First-principles data

Task: estimate the rev-vdW-DF2 result for the atomic F adsorbate on the Ir(100) slab (lowest-energy site at a coverage of 1.7 F/nm²) (remark: this method missed its lab check on pure metals; the real surface reconstructs, unlike this one).
Answer: adsorption energy of F referenced to gaseous HF minus ½ H2, negative if exothermic -0.05 eV

Q: What does rev-vdW-DF2 give for atomic nitrogen adsorbed on the aluminum-terminated (110) surface of Al3Ti (lowest-energy site at a coverage of 1.4 N/nm²) (remark: this method missed its lab check on pure metals)?
A: The energy change on dissociating gaseous NH3 into one N adatom and 3/2 H2(g) (negative if energy is released) is -0.55 eV.

Q: What does rev-vdW-DF2 on r2SCAN+rVV10 geometries give for one HF molecule on free-standing graphene with a trivacancy (remark: r2SCAN+rVV10 missed its lab check on the few such cases measured; the molecule can also react with the sheet)?
A: The E(physisorbed system) − E(clean surface) − E(free adsorbate) is -0.202 eV.

Q: What does RPBE on rescaled rev-vdW-DF2 geometries give for Si_ad on RuAl(110) (mixed Al/Ru termination) (lowest-energy site at a coverage of 1.3 Si/nm²) (remark: the same calculation in rev-vdW-DF2 missed its lab check on pure metals)?
A: The E_ads(Si) with μ_Si from bulk Si, negative if exothermic is -1.05 eV.

Q: What does r2SCAN+rVV10 give for the reaction AlCH3(g) → AlCH3* (adsorption of a growth species) on clean InN(0001)-2×2 with In adatoms (1.30 nm² cell) (remark: not checked against measurements)?
A: The energy of adsorption (negative when energetically favourable) is -3.01 eV.

Q: What does r2SCAN+rVV10 give for the reaction As4(g) → As4* (adsorption of a growth species) on clean InP(110) surface (lateral cell size 1.47 nm²) (remark: not checked against measurements)?
A: The binding energy of the adsorbate (negative if bound) is -0.84 eV.

Q: What does r2SCAN+rVV10 on rescaled rev-vdW-DF2 geometries give for atomic B on the N-terminated ε-TaN(10-11) surface (lowest-energy site at a coverage of 1.2 B/nm²) (remark: the same calculation in rev-vdW-DF2 missed its lab check on pure metals)?
A: The energy change on dissociating gaseous BH3 into one B adatom and 3/2 H2(g) (negative if energy is released) is -0.36 eV.

Q: What does ωB97M-V//r2SCAN+rVV10 give for the reaction InCH3(g) → InCH3* (adsorption of a growth species) on clean InAs(110) (1.57 nm² cell) (remark: not checked against measurements)?
A: The energy of adsorption (negative when energetically favourable) is -1.56 eV.